Relaxed structures from a DFT study of the gas-phase oxidative addition Ir(Me-amd)(CO) + CH4 → IrH(Me-amd)(CH3)(CO); Me-amd: N,N'-dimethylacetamidinate

They can include metastable forms and fragments. Learned potentials proposed many of the starting structures.

An intermediate (6 C, 13 H, 1 Ir, 2 N and 1 O atoms, singlet), relaxed in ωB97X-D3(BJ):
23
pbc="F F F"
Ir -0.288 0.852 0.99
C -0.685 -2.319 -0.052
H -1.067 -2.723 -1.007
H 0.18 -2.937 0.255
H -1.475 -2.462 0.699
N -0.364 -0.917 -0.142
C 0.412 -0.395 -1.089
C 0.962 -1.166 -2.252
H 1.68 -1.919 -1.891
H 1.471 -0.517 -2.975
H 0.15 -1.701 -2.767
N 0.622 0.883 -0.818
C 1.493 1.811 -1.486
H 2.445 1.931 -0.94
H 1.01 2.8 -1.536
H 1.721 1.494 -2.516
C 0.02 2.553 1.583
O 0.243 3.638 1.915
C -1.734 0.226 2.772
H -1.932 0.814 3.676
H -2.387 0.586 1.962
H -1.908 -0.843 2.946
H -0.569 0.309 2.672
